| Compound | Symmetry | Theory | Result |
|---|---|---|---|
| CaV4O4(PO4)4 | P-1 | r2SCAN+U shifted to the HSE06 gap | RI at 589 nm (vibration direction 26° from b) 0.67; index of refraction at 589 nm for light polarized 52° from the c-axis 2.24; refractive index n at 30° from [100] (λ = 589 nm) 2.43 |
| CsI3 | Pnma | r2SCAN+rVV10 shifted to the HSE06 gap | refractive index along the a axis at 589 nm 3.01; refractive index along the b axis at 589 nm 1.84; refractive index nc at 589 nm 2.70 |
| C4H4N8 | P21/c | r2SCAN+rVV10 shifted to the HSE06 gap | refractive index n at 33° from [100] (λ = 589 nm) 1.64; index of refraction at 589 nm for light polarized 57° from the c-axis 1.87; refractive index along the b axis at 589 nm 2.06 |
| KNa2CuF8 | P-1 | r2SCAN shifted to the HSE06 gap | refractive index along the b axis at 589 nm 0.14; refractive index at 589 nm normal to the ab plane 1.78; refractive index n at 9° from [100] (λ = 589 nm) 1.93 |